Computed values

| Formula | Theory | Remark | log10 k_fwd (s⁻¹) at 200 °C | log10 k_fwd (s⁻¹) at 300 °C | log10 k_fwd (s⁻¹) at 400 °C | log10 k_b (s⁻¹ per site, unit coverages) at 300 °C | log10 of the reactive sticking coefficient at 300 °C |
|---|---|---|---|---|---|---|---|
| the reaction BH3* → BH2* + H* on Mo(321) | harmonic transition-state theory on r2SCAN+rVV10//rev-vdW-DF2 | the same calculation in rev-vdW-DF2 missed its lab check on barriers | 13.0 | 13.1 | 13.1 | 6.3 | 0.0 |